Task: estimate the HSEsol result for the aluminum indium oxide Al3InO6 [C2/m] (remark: doubtful: it includes the strain energy of another functional's geometry).
Answer: ΔH_mix relative to Al2O3 (P63/mmc) and In2O3 (P63/mmc) 87.07 meV per atom